Simulation summary

a-InGaZnO₄ (cooling rate 3 K/ps), O atom (bonded to 1 In, 1 Ga and 1 Zn; 2.63 Å from the defect) at an O vacancy holding one H (charge +1; as H on metal; the missing O was bonded to 1 In, 1 Ga and 2 Zn; nearest metals Ga at 1.9 Å, Zn at 2.1 Å, Zn at 2.5 Å, In at 2.6 Å and Ga at 3.5 Å)
functional: LAK on r²SCAN geometries
remark: such values missed their lab check; a learned potential made the glass
C_Q(¹⁷O): 5.89 MHz

Ga-Zn-O in the amorphous phase (Ga:Zn at. ratio 1:1), O atom (neighbours Ga at 1.81 Å (which has 4 O), Zn at 1.86 Å (3 O), Zn at 1.96 Å (4 O); 2.75 Å from the defect) at an O vacancy holding one H (charge +1; as H on metal; the missing O was bonded to 2 Ga and 2 Zn; nearest metals Ga at 1.8 Å, Zn at 2.0 Å, Ga at 2.5 Å, Zn at 2.7 Å and Zn at 2.9 Å)
functional: r2SCAN
remark: such values missed their lab check; a learned potential made the glass
C_Q(¹⁷O): 5.35 MHz
EFG asymmetry parameter η: 0.54